Task: estimate the DFT-r2SCAN result for NbRhGe (No. 62).
Answer: cell volume per atom 15.4 Å^3/atom

Q: What does DFT-HSE06 give for RbTlI₄ (No. 52)?
A: The calculated band-gap energy is 2.35 eV.

Task: estimate the DFT-r2SCAN result for RbNdNb2O6 (Pmma) (no spin).
Answer: density 6.46 g cm⁻³ and density of states at the Fermi energy 0.323 per eV per atom

Task: estimate the DFT-r2SCAN result for the (201) face of CrMn₂Co₃B₃ (No. 51).
Answer: electron work function 4.20 eV

Task: estimate the r2SCAN+rVV10 result for Sn3Se5 (Pm).
Answer: enthalpy of formation -0.44 eV per atom

Q: What does DFT-r2SCAN give for ZnTaN2 (Cmcm)?
A: The density is 8.88 g cm⁻³, the formation energy ΔE_cp relative to the most competing phases is 89 meV atom⁻¹, the cohesive energy is 5.56 eV per atom and the density of states at the Fermi energy is 0.15 per eV per atom.

Q: What does r2SCAN+rVV10 give for MgGeBi₂ (No. 2)?
A: The enthalpy of formation is -0.06 eV per atom.

Q: What does r2SCAN+rVV10 give for the (130) face of Cr₄Pd (No. 87)?
A: The electron work function is 4.02 eV.

Task: estimate the DFT-r2SCAN result for Sc₄Ni₂In₃Si (No. 65).
Answer: cell volume per atom 19.3 Å^3/atom

Task: estimate the DFT-r2SCAN result for SrAl₃Ge₂ (No. 166).
Answer: net magnetic moment μ 0.00 μB per atom

Q: What does r2SCAN+rVV10 give for TiTe (No. 194)?
A: The enthalpy of formation is -0.78 eV per atom.

Task: estimate the r2SCAN+U result for Cu3NiO6 (C2/m).
Answer: enthalpy of formation -0.65 eV per atom

Q: What does DFT-r2SCAN give for TiCu₃Au₂ (No. 63)?
A: The net magnetic moment μ is 0.00 μB per atom.

Q: What does HSE06+D3 give for Fe₂(S₂)(SO₄)₂·22H₂O (No. 2)?
A: The cell volume per atom is 9.4 Å^3/atom.

Task: estimate the r2SCAN+rVV10 result for PdC (No. 147).
Answer: cell volume per atom 11.8 Å^3/atom

Task: estimate the r2SCAN+rVV10 result for NbVO₄F₂ (No. 14).
Answer: enthalpy of formation -2.87 eV per atom